Simulation summary

SnPd2Li2 in R-3m, rhombohedral, wavelength: 633, thickness: 10 | PBE, from the optical spectrum | intraband plasma frequency: 6.10 eV